Simulation summary

We ran revTPSS on Ti₅CuBi₃ [P6₃/mcm, no. 193] and found that its total magnetic moment per atom is 0.0 Bohr magnetons per atom.
When BaCa2(AsO4)2 [R-3] is calculated with HSE06, the total magnetic moment per atom is 0.0 Bohr magnetons per atom.
When CaZnS₂ [Pmn2₁, no. 31] is calculated with r²SCAN+rVV10, the total magnetic moment per atom is 0.0 Bohr magnetons per atom.
We ran r2SCAN on NiRu3Al4 [Pmmm] and found that its total magnetic moment per atom is 0.0 Bohr magnetons per atom.
When 2H-YCuO₂ is calculated with r²SCAN+U+rVV10, the total magnetic moment per atom is 0.0 Bohr magnetons per atom.
We ran r2SCAN on Ru₃ZnSi₂ [P4/mmm, no. 123] and found that its total magnetic moment per atom is 0.0 Bohr magnetons per atom.
We ran r2SCAN on Ag6CuF12 [R-3] (remark: the magnetic order is undecided) and found that its total magnetic moment per atom is 0.1 Bohr magnetons per atom.
When double perovskite Ba₂FeWO₆ [Fm-3m, no. 225] is calculated with r2SCAN, the total magnetic moment per atom is 0.4 Bohr magnetons per atom.